* Ca2PH [P3m1, #156]: PET-OMat-S (machine-learned potential) bulk modulus B 27 GPa
* NiPb2 [Pnnm, #58]: PET-OMat-S (machine-learned potential) bulk modulus B 49 GPa
* CuZr [Pm-3m]: GGA-PBEsol bulk modulus B 135 GPa [experiment: CuZr (amorphous): bulk modulus = 101.2 GPa (metallic glass)]
* Mg2SnGeO6 [R3, #146]: SevenNet-l3i5 (machine-learned potential) bulk modulus B 150 GPa
* TaTe4 [P4/mcc, #124]: MACE-MPA-0 (machine-learned potential) bulk modulus B 39 GPa
* PbGeTi2O6 [P4/mmm, #123]: GGA-PBEsol bulk modulus B 193 GPa
* GeSi11 [Cm, #8]: MACE-MPA-0 (machine-learned potential) bulk modulus B 85 GPa
* Re2FeB2 [P4/mbm, #127]: SevenNet-0 (machine-learned potential) (remark: doubtful: it relaxed to a cell whose proportions differ from the given one's by over 8%) bulk modulus B 546 GPa